DFT results

NiSi2 (Fm-3m), freestanding 0.62-nm-thick (111)-oriented thin film, 6 atomic layers, Si termination top and bottom, bulk-truncated d_12(Si–Ni) = 0.78 Å, ordered H adatoms (8 nm⁻²) on the top face only, 300 K, I ∥ [1-21] by RPBE on rescaled r²SCAN geometries (remark: not checked against measurements) → share of the ballistic conductance in the majority spin channel 39 %